Calculated properties

compound; space group; system; functional; bulk modulus K [GPa]; experiment
Ba2ClF3; Pn-3m; -; DFT (LDA); 54; -
ordered Mg0.5Cd0.5Ag; Fm-3m; -; PET-OMAD-S (machine-learned potential); 80; -
rutile GeO2; P4_2/mnm; +0.75% (001) biaxial strain; DFT-PBEsol; 214; unstrained GeO2 (rutile structure, P42/mnm): bulk modulus 257.6 GPa (298 K, adiabatic)
Ru; Fm-3m; -; DFT-PBEsol; 344; Ru (P63/mmc): bulk modulus 320.8 GPa (298 K, isothermal)
AlMo2Ti; P4/mmm; -; DFT-PBEsol; 169; -
ordered Cd0.5Zn0.5S; P-4m2; -1.2% (001) biaxial strain; DFT-PBEsol; 73; -
L21 AgAuZn2; -; -; PET-OMAD-S (machine-learned potential); 119; -
Li2MgZnAs2; P-4m2; -; DFT-PBEsol; 54; -